Simulation summary

PBEsol predicts that CoNi$_{3}$Pt$_{2}$ (P3m1) has an electronic DOS in a window of about ±0.2 eV centered on the Fermi energy of 1.405 states/eV per atom, a degree of spin polarisation around E$_{F}$ of -64.56 %, a Voigt–Reuss–Hill shear modulus of 98.82 GPa, a Young's modulus (Voigt–Reuss–Hill average) of 261.3 GPa, a C$_{11}$ of 435.9 GPa and a C$_{12}$ of 180.7 GPa.
HSE06 gives VPd (Pmma) (+1.5% uniaxial strain along [100], other dimensions held) an electronic DOS in a window of about ±0.2 eV centered on the Fermi energy of 0.937 states/eV per atom, a mean Fermi speed of 3.672 10⁵ m/s, a strain energy per atom of 3.470 meV atom⁻¹ and a uniaxial stress σ (positive in tension) of 4.821 GPa.
r2SCAN gives Al$_{2}$AsInP$_{2}$ (P3m1) (ε$_{biax}$ = +3% in the (10$\bar{1}$0) plane) (remark: without LO-TO splitting) a highest Γ-point phonon frequency of 402 cm⁻¹.
PBEsol predicts that O$_{6}$Sn$_{2}$Zr (P$\bar{3}$1m) has a static dielectric constant κ of 18.8.
r2SCAN predicts that O$_{4}$Ra$_{3}$Se$_{2}$Sr$_{3}$ (P$\bar{1}$) (lattice fixed to that of Ra$_{3}$Sr$_{3}$S$_{2}$O$_{4}$) has a lowest zone-centre optic mode frequency (negative when imaginary) of -37.40 cm⁻¹, an ε$_{∞}$ (isotropic average) of 4.336 and a directionally averaged long-wavelength refractive index of 2.082.
r²SCAN+D3(BJ) gives tetragonal MgMoO$_{6}$Sr$_{2}$ a ΔH$_{f}$ of -2.95 eV/atom.
HSE06 predicts that CuMgZn$_{2}$ (P6$_{3}$/mmc) (remark: doubtful: it includes the strain energy of another functional's geometry) has a ΔH$_{f}$ of -0.07 eV/atom.
HSEsol+SOC predicts that C$_{4}$NbV$_{4}$ (I4/m) has a calculated bandgap of 0.00 eV.
HSE06 predicts that Br$_{6}$PRb (C2/m) (ε$_{biax}$ = +3% in the (001) plane) has a lattice parameter a of 11.53 Å, a lattice constant b of 8.271 Å, a cell length c of 8.648 Å, a mass per unit volume of 3.136 g/cm³, an average nearest-neighbor distance of 2.507 Å and a smallest first-neighbour distance of bromine of 2.336 Å.
PBEsol predicts that FH$_{2}$Na$_{3}$ (I4/mmm) has a maximum zone-centre vibrational frequency of the computational cell of 875.9 cm⁻¹.
r2SCAN gives MgCu2GeTe4 (I-42m) a Voigt–Reuss–Hill shear modulus of 21.78 GPa, a Young's modulus (Voigt–Reuss–Hill average) of 57.41 GPa, a C$_{11}$ of 72.35 GPa, a C$_{12}$ of 45.17 GPa and a C$_{13}$ of 42.74 GPa.
PBEsol gives BiGeO$_{5}$Sb (Cm) ([001] axis strained uniaxially by +2.4%) a lowest zone-centre optic mode frequency (negative when imaginary) of 37.15 cm⁻¹, an ε$_{∞}$ (isotropic average) of 5.280 and a directionally averaged long-wavelength refractive index of 2.298.
LDA gives AlMgPt$_{2}$ (P4/mmm) (lattice fixed to that of MgAu$_{2}$Al) a lowest zone-centre optic mode frequency (negative when imaginary) of 64.94 cm⁻¹.
vdW-DF3-opt2 gives Sc2Se2Te (Immm) a m$_{h}$* (harmonic average over directions) of 0.220 m0.
r2SCAN gives ordered Ba$_{2}$Sb$_{0.5}$P$_{0.5}$ (Cmcm) (remark: doubtful: the cell and its end members may not have kept one structure) an E$_{mix}$ (ref. Ba$_{2}$Sb and Ba$_{2}$P, both I4/mmm) of 27.23 meV atom⁻¹.
PET-OMAD-S (machine-learned potential) gives AlMoTi$_{2}$ (Fm$\bar{3}$m) a ΔH$_{f}$ of -0.30 eV/atom.